Calculated properties

We ran r²SCAN on an O atom (bonded to 2 In and 1 Ga; 2.63 Å from the defect) at an O vacancy with one H 6.8 Å away (charge +1; as H on metal; the missing O was bonded to 2 In, 1 Ga and 1 Zn; the metals nearest to the vacant site are Zn at 1.9 Å, In at 1.9 Å, Ga at 2.3 Å, In at 2.5 Å and In at 3.4 Å) in a-In–Ga–Zn–O with cation ratio In:Ga:Zn = 3:2:1 (remark: such values missed their lab check; a learned potential made the glass; includes a lasting rearrangement of the glass) and found that its ¹⁷O quadrupole coupling constant (C_Q) is 5.28 MHz and its quadrupolar asymmetry parameter η$_{Q}$ is 0.77.

We ran HSE06 on r²SCAN geometries on an O atom (bonded to 3 Ga; 3.24 Å from the defect) at interstitial H (charge -1; as a hydroxyl; nearest metals Ga at 2.6 Å, Ga at 2.6 Å, Ga at 2.8 Å, Ga at 2.8 Å and In at 3.0 Å) in amorphous oxide of In and Ga in the atomic ratio 1:5 (remark: such values missed their lab check; a learned potential made the glass; the structure isn't a minimum in HSE06; metals trap two of the electrons, and in HSE06 such forms are almost never as stable as charge +1; includes a lasting rearrangement of the glass; the sign means little, as η is near 1) and found that its ¹⁷O quadrupole coupling constant (C_Q) is 4.02 MHz.

We ran LAK on r²SCAN geometries on an O atom (bonded to 2 In and 2 Zn; 3.35 Å from the defect) at an O vacancy (charge 0; the missing O was bonded to 2 In and 2 Zn; nearest metals Zn at 1.7 Å, In at 2.1 Å, In at 2.1 Å, Zn at 2.7 Å and Zn at 3.3 Å) in amorphous oxide of In and Zn in the atomic ratio 1:2 (remark: such values missed their lab check; a learned potential made the glass; it may ionize in a larger cell) and found that its ¹⁷O quadrupole coupling constant (C_Q) is -1.33 MHz.

We ran r²SCAN on an O atom (bonded to 3 Ga; 2.83 Å from the defect) at interstitial H (charge +1; as a hydroxyl; nearest metals Ga at 2.4 Å, Zn at 2.6 Å, Ga at 2.6 Å, Zn at 3.1 Å and Ga at 3.1 Å) in amorphous oxide of Ga and Zn in the atomic ratio 5:1 (remark: such values missed their lab check; a learned potential made the glass; includes a lasting rearrangement of the glass) and found that its ¹⁷O quadrupole coupling constant (C_Q) is 5.78 MHz and its quadrupolar asymmetry parameter η$_{Q}$ is 0.30.

When an O atom (neighbours Ga at 1.81 Å (which has 4 O), Ga at 1.86 Å (4 O), In at 2.21 Å (4 O); 2.58 Å from the defect) at an O vacancy holding two H (charge 0; as two H on metals; the missing O was bonded to 1 In, 1 Ga and 1 Zn; nearest metals Zn at 1.8 Å, Ga at 2.1 Å, In at 2.6 Å, Ga at 3.1 Å and Ga at 3.2 Å) in amorphous In-Ga-Zn oxide (In:Ga:Zn = 1:2:1) is calculated with r²SCAN (remark: such values missed their lab check; a learned potential made the glass), the ¹⁷O quadrupole coupling constant (C_Q) is 5.90 MHz and the quadrupolar asymmetry parameter η$_{Q}$ is 0.53.

We ran r²SCAN with semicore states on an O atom (bonded to 4 Zn at 1.91 to 2.05 Å) in amorphous oxide of Ga and Zn in the atomic ratio 1:5 (no defects, quench #7) (remark: such values missed their lab check; a learned potential made the glass) and found that its ¹⁷O quadrupole coupling constant (C_Q) is -2.14 MHz.

We ran r²SCAN with semicore states on an O atom (bonded to 2 Ga and 1 Zn at 1.83 to 1.98 Å) in amorphous oxide of Ga and Zn in the atomic ratio 1:1 (no defects, quench #7) (remark: such values missed their lab check; a learned potential made the glass) and found that its ¹⁷O quadrupole coupling constant (C_Q) is 5.55 MHz.

When an O atom (bonded to 1 In and 3 Zn at 1.98 to 2.16 Å) in amorphous In-Zn oxide (In:Zn = 1:3) (defect-free, quenched sample 5) is calculated with r²SCAN with semicore states (remark: such values missed their lab check; a learned potential made the glass), the ¹⁷O quadrupole coupling constant (C_Q) is -1.96 MHz.

When an O atom (bonded to 2 Ga and 1 Zn at 1.78 to 1.95 Å) in amorphous Ga-Zn oxide (Ga:Zn = 2:1) (defect-free, quenched sample 6) is calculated with r²SCAN with semicore states (remark: such values missed their lab check; a learned potential made the glass), the ¹⁷O quadrupole coupling constant (C_Q) is 4.83 MHz.

We ran LAK on r²SCAN geometries on an O atom (bonded to 2 In and 1 Ga; to 3 In and 1 Ga without the defect; 2.55 Å from the defect) at interstitial H (charge -1; as H on metal; nearest metals In at 1.7 Å, In at 2.7 Å, In at 2.9 Å, In at 3.3 Å and In at 3.4 Å) in amorphous oxide of In and Ga in the atomic ratio 2:1 (remark: such values missed their lab check; a learned potential made the glass; usually not the lowest form at this charge; includes a lasting rearrangement of the glass) and found that its ¹⁷O quadrupole coupling constant (C_Q) is -4.53 MHz.

When an O atom (bonded to 1 In, 1 Ga and 2 Zn; 3.37 Å from the defect) at an O vacancy holding one H (charge +1; as H on metal; the missing O was bonded to 1 In, 1 Ga and 1 Zn; nearest metals In at 1.7 Å, Zn at 2.1 Å, Ga at 2.4 Å, In at 3.2 Å and In at 3.4 Å) in a-In–Ga–Zn–O with cation ratio In:Ga:Zn = 2:3:1 is calculated with HSE06 on r²SCAN geometries (remark: such values missed their lab check; a learned potential made the glass; includes a lasting rearrangement of the glass; the sign means little, as η is near 1), the ¹⁷O quadrupole coupling constant (C_Q) is -2.37 MHz.

We ran r²SCAN on an O atom (bonded to 2 In and 1 Zn; to 2 In and 2 Zn without the defect; 2.29 Å from the defect) at interstitial H (charge +1; as a hydroxyl; nearest metals Zn at 2.3 Å, Zn at 2.5 Å, In at 2.6 Å, In at 2.8 Å and In at 2.8 Å) in a-In–Ga–Zn–O with cation ratio In:Ga:Zn = 3:1:1 (remark: such values missed their lab check; a learned potential made the glass; includes a lasting rearrangement of the glass) and found that its ¹⁷O quadrupole coupling constant (C_Q) is -4.87 MHz and its quadrupolar asymmetry parameter η$_{Q}$ is 0.88.

When an O atom (bonded to 2 Ga and 1 Zn; 2.76 Å from the defect) at an O vacancy with one H 3.1 Å away (charge -1; as H on metal; the missing O was bonded to 3 Ga; the metals nearest to the vacant site are Ga at 1.6 Å, Ga at 2.3 Å, Ga at 2.6 Å, Ga at 3.0 Å and Zn at 3.2 Å) in a-In–Ga–Zn–O with cation ratio In:Ga:Zn = 1:4:1 is calculated with HSE06 on r²SCAN geometries (remark: such values missed their lab check; a learned potential made the glass; it may ionize in a larger cell; metals trap two of the electrons, and in HSE06 such forms are almost never as stable as charge +1; includes a lasting rearrangement of the glass), the ¹⁷O quadrupole coupling constant (C_Q) is -5.97 MHz.

We ran LAK on r²SCAN geometries on an O atom (bonded to 2 In and 1 Ga at 1.93 to 2.17 Å) in amorphous In-Ga oxide (In:Ga = 1:1) (defect-free, quenched sample 7) (remark: such values missed their lab check; a learned potential made the glass) and found that its ¹⁷O quadrupole coupling constant (C_Q) is 5.63 MHz.

We ran r²SCAN with semicore states on an O atom (bonded to 2 Ga and 1 Zn at 1.86 to 1.99 Å) in a-In–Ga–Zn–O with cation ratio In:Ga:Zn = 1:1:2 (no defects, quench #8) (remark: such values missed their lab check; a learned potential made the glass) and found that its ¹⁷O quadrupole coupling constant (C_Q) is 5.18 MHz.

We ran HSE06 on r²SCAN geometries on an O atom (bonded to 3 In; 3.38 Å from the defect) at an O vacancy (charge +2; the missing O was bonded to 3 In; nearest metals In at 2.4 Å, In at 2.6 Å, In at 2.8 Å, In at 2.8 Å and Ga at 2.9 Å) in amorphous oxide of In and Ga in the atomic ratio 3:1 (remark: such values missed their lab check; a learned potential made the glass) and found that its ¹⁷O quadrupole coupling constant (C_Q) is 4.99 MHz.

When an O atom (bonded to 2 In and 2 Zn; 3.72 Å from the defect) at an O vacancy (charge +2; the missing O was bonded to 2 In and 1 Zn; nearest metals Zn at 1.5 Å, In at 2.1 Å, Zn at 2.7 Å, In at 2.9 Å and Zn at 3.1 Å) in amorphous oxide of In and Zn in the atomic ratio 2:1 is calculated with r²SCAN (remark: such values missed their lab check; a learned potential made the glass), the ¹⁷O quadrupole coupling constant (C_Q) is 2.57 MHz and the quadrupolar asymmetry parameter η$_{Q}$ is 0.58.

We ran HSE06 on r²SCAN geometries on an O atom (bonded to 2 In and 2 Zn; 3.93 Å from the defect) at interstitial H (charge +1; as a hydroxyl; nearest metals Zn at 2.5 Å, Zn at 2.5 Å, Zn at 2.5 Å, Zn at 2.6 Å and Zn at 2.8 Å) in a-In–Ga–Zn–O with cation ratio In:Ga:Zn = 5:1:6 (remark: such values missed their lab check; a learned potential made the glass; includes a lasting rearrangement of the glass) and found that its ¹⁷O quadrupole coupling constant (C_Q) is 4.28 MHz.

When an O atom (bonded to 4 In; 2.50 Å from the defect) at an O vacancy (charge +2; the missing O was bonded to 4 In; nearest metals In at 2.0 Å, In at 2.5 Å, In at 2.9 Å, In at 3.0 Å and Zn at 3.2 Å) in amorphous oxide of In and Zn in the atomic ratio 5:1 is calculated with r²SCAN (remark: such values missed their lab check; a learned potential made the glass; includes a lasting rearrangement of the glass), the ¹⁷O quadrupole coupling constant (C_Q) is 1.65 MHz and the quadrupolar asymmetry parameter η$_{Q}$ is 0.30.

We ran r²SCAN on an O atom (bonded to 4 Zn; 3.68 Å from the defect) at an O vacancy holding two H (charge 0; as two H on metals; the missing O was bonded to 1 In and 3 Zn; nearest metals Zn at 1.8 Å, In at 1.9 Å, Zn at 2.0 Å, Zn at 3.2 Å and Zn at 3.2 Å) in low-density amorphous InGaZnO$_{4}$ (4.75 g/cm³) (remark: such values missed their lab check; a learned potential made the glass; includes a lasting rearrangement of the glass) and found that its ¹⁷O quadrupole coupling constant (C_Q) is -2.57 MHz and its quadrupolar asymmetry parameter η$_{Q}$ is 0.36.

When an O atom (bonded to 3 Ga at 1.81 to 1.99 Å) in a-Ga$_{2}$O$_{3}$ (no defects, quench #7) is calculated with r²SCAN with semicore states (remark: such values missed their lab check; a learned potential made the glass), the ¹⁷O quadrupole coupling constant (C_Q) is 4.64 MHz.

When an O atom (bonded to 4 In; 3.19 Å from the defect) at an O vacancy holding one H (charge +1; as H on metal; the missing O was bonded to 4 In; nearest metals In at 2.0 Å, In at 2.1 Å, In at 2.2 Å, In at 2.9 Å and In at 3.5 Å) in a-In$_{2}$O$_{3}$ is calculated with LAK on r²SCAN geometries (remark: such values missed their lab check; a learned potential made the glass), the ¹⁷O quadrupole coupling constant (C_Q) is 5.04 MHz.

When an O atom (bonded to 3 In and 1 Ga; 3.40 Å from the defect) at interstitial H (charge +1; as a hydroxyl; nearest metals Ga at 2.3 Å, In at 2.6 Å, In at 2.6 Å, Ga at 2.7 Å and Ga at 2.7 Å) in amorphous oxide of In and Ga in the atomic ratio 1:2 is calculated with LAK on r²SCAN geometries (remark: such values missed their lab check; a learned potential made the glass), the ¹⁷O quadrupole coupling constant (C_Q) is 1.81 MHz.

When an O atom (bonded to 1 Ga and 3 Zn; 3.66 Å from the defect) at an O vacancy (charge +2; the missing O was bonded to 1 Ga and 3 Zn; nearest metals Zn at 2.2 Å, Ga at 2.3 Å, Zn at 2.5 Å, Zn at 2.6 Å and Ga at 3.1 Å) in amorphous In-Ga-Zn oxide (In:Ga:Zn = 1:3:6) is calculated with r²SCAN (remark: such values missed their lab check; a learned potential made the glass; includes a lasting rearrangement of the glass; the sign means little, as η is near 1), the ¹⁷O quadrupole coupling constant (C_Q) is -2.66 MHz and the quadrupolar asymmetry parameter η$_{Q}$ is 0.98.